First-principles data

Calculations on LaBiCu<sub>2</sub>O<sub>2</sub>Te<sub>2</sub> (P4mm) with r2SCAN shifted to the HSE06 gap yield a computed absorption edge offset above E<sub>g</sub> of 0.08 eV, a photon energy at which the direct absorption coefficient reaches 10 μm⁻¹ of 1.90 eV, a direct-transition absorption coefficient α(589 nm) of 14 per μm and a theoretical maximum power conversion efficiency of a 0.5 μm thick solar cell from direct absorption of 20.4 %. With DFT (r2SCAN), we obtain for Tl<sub>3</sub>BS<sub>3</sub> (P2<sub>1</sub>/m) a modulus of rigidity (G) of 6.5 GPa, a modulus of elasticity of 17.3 GPa, a Poisson's ratio ν of 0.33, a calculated density of 6.57 g/cm3, a bulk modulus (K) of 16.4 GPa and a universal elastic anisotropy (A<sub>U</sub>) of 1.2. With r2SCAN + SOC, we obtain for TcSe3O4 (Pm) a SOC-induced valence-band spin splitting of 0.00 meV and a spin splitting Δ<sub>CB</sub> of 1 meV. With r2SCAN+rVV10, we obtain for HgGeS (P3m1) a stiffness coefficient c<sub>11</sub> of 64.9 GPa, a stiffness coefficient c<sub>12</sub> of 18.5 GPa, a stiffness coefficient c<sub>13</sub> of 13.7 GPa, a stiffness coefficient c<sub>33</sub> of 27.6 GPa, a stiffness coefficient c<sub>44</sub> of 2.2 GPa and a stiffness coefficient c<sub>14</sub> of -3.1 GPa. Calculations on CaNi<sub>2</sub>P<sub>4</sub> (I4/mmm) with DFT (r2SCAN) yield a heat of formation of -0.69 eV per atom. Calculations on NbRuRhAu (Pmmm) with DFT (r2SCAN) yield a stiffness coefficient c<sub>11</sub> of 357 GPa, a stiffness coefficient c<sub>12</sub> of 213 GPa, a stiffness coefficient c<sub>13</sub> of 184 GPa, a stiffness coefficient c<sub>22</sub> of 367 GPa, a stiffness coefficient c<sub>23</sub> of 183 GPa and a stiffness coefficient c<sub>33</sub> of 356 GPa. With r2SCAN+rVV10, we obtain for RbCoNpS3 (P21/m) an electron effective mass of 3.10 m₀. Calculations on Pd<sub>2</sub>CuIn<sub>3</sub> (P4/mmm) with DFT (r2SCAN) yield a real dielectric function ε<sub>1</sub>(633 nm) of -10 and an ε″(633 nm) of 16. With DFT (r2SCAN), we obtain for Sr<sub>2</sub>CaRh<sub>4</sub>As<sub>3</sub> (P-4m2) a stiffness coefficient c<sub>11</sub> of 154 GPa, a stiffness coefficient c<sub>12</sub> of 75.5 GPa, a stiffness coefficient c<sub>13</sub> of 76.3 GPa, a stiffness coefficient c<sub>33</sub> of 150 GPa, a stiffness coefficient c<sub>44</sub> of 41.8 GPa and a stiffness coefficient c<sub>66</sub> of 65.9 GPa. Calculations on Zr2Ti3Co2 (C2/m) with DFT (r2SCAN) yield a real dielectric function ε<sub>1</sub>(633 nm) of -0.50 and an ε″(633 nm) of 25. With r2SCAN+rVV10, we obtain for C14H16CuN6S2 (Cmc21) a stiffness coefficient c<sub>44</sub> of 6.5 GPa, a stiffness coefficient c<sub>55</sub> of 5.4 GPa and a stiffness coefficient c<sub>66</sub> of 0.3 GPa. Calculations on LaYPt<sub>4</sub>Ge<sub>4</sub> (P4mm) with DFT (r2SCAN) yield an average Bader volume per La atom of 20.8 Å3, an average Bader volume per Y atom of 15.9 Å3, an average Bader volume per Pt atom of 22.9 Å3 and an average Bader volume per Ge atom of 15.3 Å3. Calculations on FrInH<sub>4</sub> (I4<sub>1</sub>/amd) with DFT (r2SCAN) yield a nearest-neighbour In–H distance of 1.77 angstrom and a nearest-neighbour Fr–H distance of 3.16 angstrom. Calculations on monoclinic EuI4Yb (P2/m) with r2SCAN+rVV10 yield a heat of formation of -1.79 eV per atom. With r2SCAN+rVV10, we obtain for YCoBr (P-3m1) a heat of formation of -1.10 eV per atom. Calculations on Hf<sub>5</sub>Co<sub>4</sub> (C2/m) with DFT (r2SCAN) yield a N(E<sub>F</sub>) including spin-orbit coupling of 0.76 per eV per atom and an atomisation energy per atom including spin-orbit effects of 5.60 eV per atom. With DFT (r2SCAN), we obtain for La<sub>2</sub>W<sub>3</sub>Si<sub>4</sub> (P2<sub>1</sub>/c) a 400–700 nm absorption cross section per volume of a sphere in water in the small-particle limit of 12 μm²/μm³ and a 700–1350 nm absorption cross section per volume of a sphere in water in the small-particle limit of 5.1 μm²/μm³. Calculations on EuAg<sub>2</sub>InS<sub>4</sub> (I-42m) with DFT (r2SCAN) yield an Ag 4d orbital occupancy per atom of 9.7, a band center ε_4d − E<sub>F</sub> of occupied Ag states of -4.18 eV, a Eu 5d orbital occupancy per atom of 1.4, a Eu 4f orbital occupancy per atom of 6.7, a band center ε_4f − E<sub>F</sub> of occupied Eu states of -0.39 eV and an In 5s orbital occupancy per atom of 0.9. Calculations on MnOF (Imma) with DFT (r2SCAN) yield an average spin moment per Mn atom including induced moments of 3.93 μB. Calculations on In<sub>2</sub>SnSbTe<sub>4</sub> (P2/m) with r2SCAN+rVV10 yield a reflectivity at 450 nm of 68 %, a reflectivity at 550 nm of 68 %, a reflectivity at 633 nm of 69 % and a reflectivity at 650 nm of 67 %. Calculations on the 121Sb Mössbauer effect in Ag<sub>3</sub>Au<sub>12</sub>Sb (P4/mmm) with DFT (r2SCAN) yield a δ(Sb) relative to InSb of -3.39 mm/s, an e²qQ for Sb of -3.60 mm/s, a zz component of the Sb electric-field-gradient tensor in its principal axis system of 8.20 ×10²¹ V/m² and a η<sub>Q</sub>(Sb) of 0.00. Calculations on ScPaV<sub>2</sub>O<sub>8</sub> (I-4) with DFT (r2SCAN) yield a nearest-neighbour V–O distance of 1.80 angstrom, a nearest-neighbour Sc–O distance of 2.19 angstrom and a nearest-neighbour Pa–O distance of 2.23 angstrom. Calculations on SrLaNi4Si2 (P-6m2) with DFT (r2SCAN) yield a CIELAB lightness of 76, an a* value of -1, a yellowness (b*) of 5 and a chroma in the CIE L*a*b* colour space of 5. With DFT (r2SCAN), we obtain for Rh3Pb2Se2 (R-3m) a 400–700 nm absorption cross section per volume of a sphere in water in the small-particle limit of 12 μm²/μm³ and a 700–1350 nm absorption cross section per volume of a sphere in water in the small-particle limit of 5.7 μm²/μm³.